Simulation summary

compound; symmetry; method; lowest Γ-point phonon frequency excluding acoustic modes (imaginary reported as negative) [cm^-1]
Ca3PBr3; Pm-3m; hybrid DFT (HSE06); 42.81
Al2In2NP3; Amm2; vdW-DF2; 54.25